{"compound": "VPd", "space_group": "P4/nmm", "system": "on the lattice of TaPd", "method": "MS-PBEl", "remark": "doubtful", "average Fermi velocity [10⁵ m/s]": 2.528}